Calculated properties

Q: What does HSE06 give for inverse Heusler Fe$_{2}$CoAl (110) (film thickness 9.9 Å)?
A: The calculated band gap is 0.00 eV.

Task: estimate the PET-OMat-S (machine-learned potential) result for Fe$_{Co}$ in Mg$_{2}$RuCoSb$_{2}$ in C2/c (sublattice concentration 1/4).
Answer: substitution energy 0.32 eV

Q: What does HSE06 give for C$_{N}$ (site 2 of 2) in Hf$_{5}$N$_{4}$ in R$\bar{3}$m (sublattice concentration 1/16)?
A: The density of states within about 0.4 eV of the Fermi level is 0.340 states/eV per atom.

Q: What does PBEsol give for NiCuAl (001) in Cmcm (film thickness 5.7 Å)?
A: The surface energy is 2.09 J/m².